Within PBE0-D3(BJ)/SMD//B3LYP-D4 with 12 explicit outer waters, the aqueous equilibrium [BF(OH)3]⁻ + HF ⇌ [BF2(OH)2]⁻ + H2O (remark: not checked against measurements, and ωB97M-V/SMD's mean absolute error on binding constants is 1.8 log units) is found to have a log10 of the equilibrium constant at 25 °C of 4.6.
Within PBEsol ΔSCF on r2SCAN+rVV10 geometries, an N atom (bonded to 3 H, and to Cu of the surface) of intact adsorbed NH3 on pristine copper (111) substrate (surface coverage 1.14 nm⁻²) (remark: not checked against measurements) is found to have a core-level N 1s binding-energy shift (relative to N bonded to 3 H in gaseous NH3, after adding the adsorbate-free surface's work function) of -0.65 eV.
One CO molecule in amorphous Si40C44H60 (SiC:H, [H] = 42 at.%) (most stable site in a single supercell, center 2.08 Å from the nearest unperturbed host atom, shortest guest–host distance d(C–H) = 2.01 Å) was studied in r2SCAN on r2SCAN+rVV10 geometries (remark: not checked against measurements; the glass is a bond-switching model; for the intact gas, which may also react with the glass), where its solution energy (from the free gas, negative if bound) equals 0.55 eV.
Within DFT-r2SCAN, polar orthorhombic (Pca21) Hf0.5Zr0.5O2 ((001) film at -1% biaxial strain, one quasi-random Hf16Zr16O64 cell) (remark: not checked against measurements) is found to have a mean static permittivity (at fixed strain) of 22.7, a static permittivity normal to the film (at fixed strain) of 23.9, a mean optical permittivity of 4.88, a static permittivity along the long axis a (at fixed strain) of 19.8, a static permittivity along b (at fixed strain) of 24.3 and a static permittivity along the polar axis c (at fixed strain) of 23.9.
an isolated pair of neutral W and Au atoms (lowest electronic state found, relative to the separate atoms) was studied in scalar-relativistic Hartree-Fock (remark: not checked against measurements), where its interaction energy (0.45 Å apart) equals 7698.6 eV, its interaction energy (0.5 Å apart) equals 5394.9 eV, its interaction energy (0.6 Å apart) equals 2742.0 eV, its interaction energy (0.7 Å apart) equals 1509.9 eV, its interaction energy (0.8 Å apart) equals 868.9 eV and its interaction energy (0.9 Å apart) equals 515.9 eV.
V_RhV_Si in RhSi in P213 was studied in PBEsol + transition-state theory with r2SCAN vibrations (remark: the same calculation in r2SCAN missed its lab check on diffusion in compounds; a lower path may exist), where its log10 of the defect's own diffusion coefficient in cm²/s at 300 °C equals -14.1.
Within PBE0-D3(BJ)/SMD//B3LYP-D4 with no outer waters, the reaction [TiF5(H2O)]²⁻ + F⁻ ⇌ [TiF6]³⁻ + H2O in aqueous solution (remark: the same calculation in ωB97M-V/SMD missed its lab check; the method's mean absolute error on like measurements is 8.8 log units) is found to have a log10 of the binding constant at 25 °C of 5.9.
a free-standing (111) film of 5 cation layers cut from monoclinic (P21/c) HfO2 (with 4 × (O replaced by 2 F) on each face per 49 Å² cell) was studied in r2SCAN+rVV10 (remark: not checked against measurements), where its surface energy (mean of both faces, relative to the crystal and free HF and H2O at 0 K) equals -0.73 J/m2, its energy relative to the bulk monoclinic (P21/c) phase and free HF and H2O at 0 K equals -221.4 meV per cation, its energy change from the bare film (per O replaced by 2 F, taking up HF and giving off H2O, negative if favorable) equals -1.865 eV, its magnitude of the difference between its faces' vacuum levels equals 0.00 eV and its change in ionisation energy from the bare film (from the bulk band edge, mean of both faces) equals 2.60 eV.
Within r2SCAN+rVV10, the reaction [C2H3O2]* + Mo(NtBu)2(NMe2)2 → NMe2* + [C2H3O2]Mo(NtBu)2(NMe2) (Mo(NtBu)2(NMe2)2 = bis(tert-butylimido)bis(dimethylamido)molybdenum) at a full inhibitor layer of acetic acid (bound by AcOH + OH* → C2H3O2* + H2O; 3.4 per nm²), less one molecule per cell, on amorphous SiO2 surface bearing 4.1 OH groups per nm² (in-plane cell area 1.45 nm²) (remark: not checked against measurements; one patch of a glass that a learned potential made; the separated products may be too high; the slab has a lower form) is found to have a reaction energy (from the separated reactants to the separated products) of -0.01 eV.
Within ωB97M-V//PBE0-D3(BJ), the gas-phase reaction Co(EtCp)2 → Co + [CH3][CH2][C]1[CH][CH][CH]([CH]2[CH][CH][CH][C]2[CH2][CH3])[CH]1 (remark: this method missed its lab check on main-group barriers; the saddle lies below the separated products; spin-contaminated; a ground state's spin is unsure; a bond opens before this saddle, over an unknown barrier; the products need a change of spin) is found to have an activation enthalpy at 298 K (one step) of 296.6 kJ/mol.
the aqueous cleavage of the Si-N bond of Si(NH2)-NH at a corner of the cage Si4(NH)6, whose other corners bear H (a cluster model of silicon nitride) by OH⁻ (3 further explicit waters, etchant at 1 mol/L, associative path) was studied in LC-ωPBE-D3(BJ)/SMD//B3LYP-D4 (remark: this method missed its lab check), where its Gibbs energy of the reactant complex relative to the separated reactants (25 °C) equals 31.1 kJ/mol, its Gibbs energy of the first transition state relative to the separated reactants (Si-O forms, 25 °C) equals 55.1 kJ/mol, its Gibbs energy of the intermediate relative to the separated reactants (adduct, 25 °C) equals 26.4 kJ/mol, its Gibbs energy of the second transition state relative to the separated reactants (Si-N breaks and H transfer, 25 °C) equals 35.4 kJ/mol and its Gibbs energy of the product complex relative to the separated reactants (25 °C) equals -86.5 kJ/mol.
oxygen-vacancy–hydrogen complex near the amorphous SiO2/amorphous InGaZnO4 interface (model no. 2) (2.3 Å into the a-InGaZnO4 from interface 1) was studied in DFT-r2SCAN (remark: one site in one model; not checked against measurements), where its binding energy (positive if bound) relative to a free H atom (charge +1 before and after) equals 3.26 eV.
the reaction CH2CHC* → CH2* + CHC* on Si-terminated PtSi(011) (axes b < a < c) was studied in r2SCAN+rVV10//rev-vdW-DF2 (remark: not checked against measurements), where its reaction energy (each species adsorbed separately) equals 0.75 eV.
Within r2SCAN ΔSCF on r2SCAN+rVV10 geometries, a Cl atom (bonded to Al of the surface; Cl-surface Al 2.09 Å) of the adsorbed product of the step MoO2Cl* → MoO2* + Cl* (earlier: MoO2Cl2 dissociates at its bond to Cl) on pristine aluminum (111) substrate (surface coverage 0.91 nm⁻²) (remark: not checked against measurements; the product may have lower forms) is found to have a core-level Cl 2p3/2 binding-energy shift (relative to Cl bonded to Mo in gaseous MoO2Cl2, after adding the adsorbate-free surface's work function) of -3.25 eV, an initial-state part of the Cl 2p3/2 shift (relative to Cl bonded to Mo in gaseous MoO2Cl2, after adding the adsorbate-free surface's work function) of -1.72 eV and a final-state (screening) part of the Cl 2p3/2 shift (relative to Cl bonded to Mo in gaseous MoO2Cl2, after adding the adsorbate-free surface's work function) of -1.53 eV.
Within harmonic transition-state theory on RPBE//rev-vdW-DF2, the reaction ZrCp2* + H* → Zr(Cp)* + CpH* on Si-terminated ZrSi2(021) (axes c < a < b) (remark: the path may rise further; only an estimate, as no saddle converged) is found to have a log10 of the forward rate constant in s⁻¹ (200 °C, per site at unit coverages) of -5.2, a log10 of the forward rate constant in s⁻¹ (300 °C, per site at unit coverages) of -1.8, a log10 of the forward rate constant in s⁻¹ (400 °C, per site at unit coverages) of 0.6 and a log10 of the backward rate constant in s⁻¹ (300 °C, per site at unit coverages) of -1.4.
the gas-phase dissociative electron attachment e⁻ + C4F10 → C2F5⁻ + C2F5 (parent molecule: decafluorobutane) was studied in B2GP-PLYP-D3(BJ)//ωB97X-D3(BJ) (remark: not checked against measurements), where its thermochemical threshold energy at 0 K equals 1.79 eV.
an isolated neutral Fe–Hf atom pair (CM-frame energies, classical scattering off the repulsive wall of the lowest electronic state found) was studied in scalar-relativistic MP2 (remark: not checked against measurements; less sure, as one determinant describes the pair poorly; far from CCSD(T), as second order isn't enough), where its momentum-transfer cross section (at 100 eV) equals 3.72 Å² and its momentum-transfer cross section (at 300 eV) equals 2.53 Å².
One impact of a neutral 25 eV Cl atom on bare Mo(110) (incident along the normal, on a line that passes 0.87 Å from Mo at the top and 0.84 Å from Mo 2.1 Å below the top, slab at 0 K) was studied in r2SCAN molecular dynamics (remark: one trajectory, not a mean), where its greatest depth of the Cl (below the host's highest atom, negative above it) equals -0.85 Å, its closest approach of the projectile to any Mo atom equals 1.52 Å and its greatest recoil energy of any of the slab's Mo atoms equals 10.75 eV.
Within CCSD(T)//ωB97X-D3(BJ), dissociative ionization of gaseous SiHF2Br into SiHFBr + F⁺ + 2 e⁻ by electron impact (remark: not checked against measurements) is found to have a thermochemical threshold energy at 0 K of 24.14 eV.
the loss of H⁺ and H2O from the neutral complex [ReO3(OH)(H2O)] to form [ReO4]⁻ in water was studied in ωB97M-V/SMD//B3LYP-D4 with 12 explicit outer waters plus a DLPNO-CCSD(T) correction found without them (remark: the same calculation in ωB97M-V/SMD missed its lab check; the method's mean absolute error on like measurements is 1.9 log units; a species may have a lower form), where its pKa at 25 °C equals -5.8.
Within r2SCAN+rVV10//rev-vdW-DF2, NO* + * → N* + O* on Rh(211), with * a surface site (remark: not checked against measurements; the slab's lower magnetic state isn't used) is found to have a reaction energy (each species adsorbed separately) of -1.21 eV.
the gas-phase reaction CBr → C + Br was studied in ωB97M-V//PBE0-D3(BJ), where its bond dissociation enthalpy at 298 K equals 323.2 kJ/mol, its Gibbs energy of reaction at 298 K and 1 bar equals 293 kJ/mol, its Gibbs energy of reaction at 500 K and 1 bar equals 273 kJ/mol and its Gibbs energy of reaction at 700 K and 1 bar equals 252 kJ/mol.
Within DFT-r2SCAN, the point defect Hg_Mg in MgO (most stable geometry for each charge state) (remark: the supercell may bias an open shell's anisotropy; not checked against measurements) is found to have a lowest principal value of the elastic dipole (positive if it expands the crystal) (charge +1, Fermi level at the valence band top) of 9.8 eV, a middle principal value of the elastic dipole (positive if it expands the crystal) (charge +1, Fermi level at the valence band top) of 9.8 eV and a highest principal value of the elastic dipole (positive if it expands the crystal) (charge +1, Fermi level at the valence band top) of 15.6 eV.
Within DFT (LDA), Ti-doped layered hexagonal Al0.75Sc0.25N with charge-compensating cation vacancies (Ti on 18.8%, vacancies on 6.25% of cation sites), layers held flat (stress-free, Al24Sc12Ti9N48 SQS supercell, one configuration) (remark: not checked against measurements) is found to have a lattice constant a of 3.407 Å and a lattice constant c of 4.234 Å.
the Ge-Si oxidation reaction of Ge(SiH3)F2-SiH3 (a molecular model of SiGe) with aqueous peroxyacetic acid (microsolvated by 3 additional H2O, c(etchant) = 1 mol/L, oxidation in multiple steps) was studied in r2SCAN-D4/SMD//B3LYP-D4 (remark: this method missed its lab check), where its Gibbs energy of the reactant complex relative to the separated reactants (25 °C) equals 19.0 kJ/mol, its Gibbs energy of the first transition state relative to the separated reactants (Si-O forms and H transfer, 25 °C) equals 42.3 kJ/mol, its Gibbs energy of the first intermediate relative to the separated reactants (with the bond whole, 25 °C) equals 30.6 kJ/mol, its Gibbs energy of the second intermediate relative to the separated reactants (with the bond broken and nothing in its place, 25 °C) equals 34.6 kJ/mol, its Gibbs energy of the third transition state relative to the separated reactants (Ge-O forms, O-O breaks and H transfer, 25 °C) equals 39.6 kJ/mol and its Gibbs energy of the product complex relative to the separated reactants (25 °C) equals -423.9 kJ/mol.
Within DFT-PBEsol, interstitial C at the coincidence interface of tetragonal MoSi2(110) with bcc Ta(110) (one solute atom per 1.06 nm², matched at 3:7 surface cells, rotated by 24.7°, Ta strained by 1.4% and -3.1%) (remark: the same calculation in r2SCAN missed its lab check; an idealized interface, with no sites tried inside the Ta; the conductor would break within itself first) is found to have a Rice-Wang change in the work of separation per solute atom (negative if embrittling) (solute on the MoSi2 fracture surface) of 0.91 eV.
the gas-phase dissociative ionization e⁻ + BF3(NHMe2) → BF2(NHMe2) + F⁺ + 2 e⁻ was studied in B2GP-PLYP-D3(BJ)//ωB97X-D3(BJ) (remark: not checked against measurements), where its thermochemical threshold energy at 0 K equals 24.70 eV.
the PCl2⁺ + O + 2e⁻ channel in electron ionization of gaseous POCl2 was studied in CCSD(T)//ωB97X-D3(BJ) (remark: not checked against measurements), where its thermochemical threshold energy at 0 K equals 13.39 eV.
MoOCl4 adsorbed on a full inhibitor layer of (dimethylamino)trimethylsilane (bound by SiMe3(NMe2) + H* → SiC3H9* + C2H7N; 2.7 per nm²) on amorphous Al2O3 surface bearing 7.2 OH groups per nm² (in-plane cell area 1.11 nm²) was studied in rev-vdW-DF2//r2SCAN+rVV10 (remark: not checked against measurements; one patch of a glass that a learned potential made; the slab has a lower form), where its molecular adsorption energy (negative if bound) equals -0.62 eV.
Within r2SCAN+rVV10//rev-vdW-DF2, the reaction Al(dmap)I* → AlI* + dmap* on Al-terminated θ-CuAl2(001) (dmap: 1-dimethylamino-2-propoxide) (remark: the same calculation in rev-vdW-DF2 missed its lab check; DFT didn't follow the whole path) is found to have an activation barrier from the adsorbed reactant of 1.21 eV.
Within B2GP-PLYP-D3(BJ)//ωB97X-D3(BJ), the gas-phase dissociation CF3CF2CH3 → CF3CF2CH2 + H (parent molecule: 1,1,1,2,2-pentafluoropropane) (remark: not checked against measurements) is found to have a bond dissociation energy at 0 K of 4.38 eV.
Within LAK on r2SCAN geometries, an O atom (bonded to 2 Ga; 3.40 Å from the defect) at interstitial H (charge -1; as a hydroxyl; nearest metals Ga at 2.3 Å, Zn at 2.3 Å, In at 2.6 Å, Ga at 2.8 Å and Ga at 3.0 Å) in non-crystalline In–Ga–Zn oxide with [In]:[Ga]:[Zn] = 1:2:1 (remark: such values missed their lab check; a learned potential made the glass; it may ionize in a larger cell; metals trap two of the electrons, and in HSE06 such forms are almost never as stable as charge +1) is found to have a quadrupole coupling C_Q of ¹⁷O of -5.28 MHz.